We ran HSE06 on La(Hf)-La(Hf) in monoclinic hafnium oxide (No. 14) (remark: the host may rearrange around La_Hf–La_Hf(+1); a lower state of La_Hf–La_Hf(+1) may be missing) and found that its spin magnetic moment in the +1 charge state is 1 μ_B.